First-principles data

## sodium manganese carbonophosphate (Na₃Mn(CO₃)(PO₄)) [P2₁/m, no. 11]
r2SCAN+U results
remark: without LO-TO splitting
highest zone-center phonon frequency: 1525 cm⁻¹

## AgVP₂O₇ [P2₁/c, no. 14]
r2SCAN+U results
remark: without LO-TO splitting
highest zone-center phonon frequency: 1241 cm⁻¹